Simulation summary

Q: What does r2SCAN give for a Zn atom (bonded to 4 O; 3.59 Å from the defect) at interstitial H (charge +1; as a hydroxyl; nearest metals Zn at 2.3 Å, In at 2.6 Å, Ga at 2.6 Å, Zn at 2.7 Å and In at 3.0 Å) in non-crystalline InGaZnO4 formed by cooling at 270 kelvin per picosecond (remark: such values missed their lab check; a learned potential made the glass)?
A: The quadrupole coupling C_Q of ⁶⁷Zn is 16.7 MHz and the field-gradient asymmetry η is 0.54.

Task: estimate the r2SCAN result for a Zn atom (bonded to 4 O; 2.91 Å from the defect) at interstitial H (charge -1; as a hydroxyl; nearest metals Zn at 2.6 Å, In at 2.7 Å, In at 2.8 Å, Zn at 2.9 Å and Zn at 2.9 Å) in indium zinc oxide (amorphous, 1 In per 3 Zn) (remark: such values missed their lab check; a learned potential made the glass; it may ionize in a larger cell; metals trap two of the electrons, and in HSE06 such forms are almost never as stable as charge +1).
Answer: quadrupole coupling C_Q of ⁶⁷Zn -17.9 MHz and field-gradient asymmetry η 0.70

Q: What does LAK on r2SCAN geometries give for a Zn atom (bonded to 4 O; 3.37 Å from the defect) at interstitial H (charge +1; as a hydroxyl; nearest metals Ga at 2.4 Å, Zn at 2.4 Å, Zn at 2.6 Å, Ga at 3.2 Å and Zn at 3.4 Å) in non-crystalline In–Ga–Zn oxide with [In]:[Ga]:[Zn] = 1:3:6 (remark: such values missed their lab check; a learned potential made the glass)?
A: The quadrupole coupling C_Q of ⁶⁷Zn is 19.4 MHz.